Computed values

Compound, Space group, Functional, Remark, Total energy with respect to the R3̄m structure (form 1) [meV per atom]
C, Fd-3m, DFT (PBEsol), doubtful: it includes the strain energy of another functional's geometry, 18.15